lone V ad-atom on Ir(111) by RPBE (remark: the same calculation in r2SCAN+rVV10 missed its lab check on metal adatoms) → adatom binding energy relative to the free atom (negative = bound) -5.011 eV
Os monomer on bare AlN(101̄0) by PBEsol (remark: the same calculation in r2SCAN+rVV10 missed its lab check on metal adatoms; functionals disagree on its spin) → adatom binding energy relative to the free atom (negative = bound) -4.330 eV
single adsorbed Al atom on Al(111) surface-alloyed with Pb to 25% of the top layer by r²SCAN+rVV10 (remark: this method missed its lab check on metal adatoms; the adatom is metastable, as it's lower once it enters or rearranges the surface; the added element's arrangement is assumed) → adatom binding energy relative to the free atom (negative = bound) -2.961 eV
adsorbed Zn monomer on the clean (001) surface of beta-Mo₂N by RPBE (remark: the same calculation in r2SCAN+rVV10 missed its lab check on metal adatoms) → adatom binding energy relative to the free atom (negative = bound) -0.827 eV
lone F ad-atom on Ag(110) by RPBE (remark: not checked against measurements) → adatom binding energy relative to the free atom (negative = bound) -3.491 eV
a single Bi adatom on bare tetragonal W2N(001), of the β-Mo2N type by r²SCAN+rVV10 (remark: this method missed its lab check on metal adatoms; the slab's magnetism may be an artefact; the surface is metastable, as it has a lower form) → adatom binding energy relative to the free atom (negative = bound) -4.582 eV
single Ir adatom on a WSe₂ monolayer by rev-vdW-DF2 (remark: the same calculation in r2SCAN+rVV10 missed its lab check on metal adatoms) → adatom binding energy relative to the free atom (negative = bound) -2.837 eV
single Al adatom on 3%-biaxially-tensile-strained monolayer WS₂ by rev-vdW-DF2 (remark: the same calculation in r2SCAN+rVV10 missed its lab check on metal adatoms) → adatom binding energy relative to the free atom (negative = bound) -1.449 eV
a single Zn adatom on Pd(100) by r²SCAN+rVV10 (remark: this method missed its lab check on metal adatoms; the slab's magnetism may be an artefact) → adatom binding energy relative to the free atom (negative = bound) -2.789 eV
isolated platinum adatom on the (111) surface of copper subjected to 1.5% tensile biaxial strain by RPBE (remark: the same calculation in r2SCAN+rVV10 missed its lab check on metal adatoms) → adatom binding energy relative to the free atom (negative = bound) -3.841 eV
single Pt atom adsorbed on Ta(110) at a biaxial strain of −3% by PBEsol (remark: the same calculation in r2SCAN+rVV10 missed its lab check on metal adatoms) → adatom binding energy relative to the free atom (negative = bound) -7.652 eV
lone Nb ad-atom on Ti(0001) by RPBE (remark: the same calculation in r2SCAN+rVV10 missed its lab check on metal adatoms; functionals disagree on its spin) → adatom binding energy relative to the free atom (negative = bound) -4.957 eV
lone B ad-atom on Pt(100) by r²SCAN+rVV10 (remark: not checked against measurements) → adatom binding energy relative to the free atom (negative = bound) -8.224 eV
isolated iridium adatom on the (111) surface of gold subjected to 3% tensile biaxial strain by PBEsol (remark: the same calculation in r2SCAN+rVV10 missed its lab check on metal adatoms; the adatom is metastable, as it's lower once it enters or rearranges the surface; functionals disagree on its spin) → adatom binding energy relative to the free atom (negative = bound) -4.641 eV
lone In ad-atom on Hf(0001) by PBEsol (remark: the same calculation in r2SCAN+rVV10 missed its lab check on metal adatoms) → adatom binding energy relative to the free atom (negative = bound) -3.214 eV
lone Si ad-atom on Mg(0001) by PBEsol (remark: not checked against measurements) → adatom binding energy relative to the free atom (negative = bound) -3.606 eV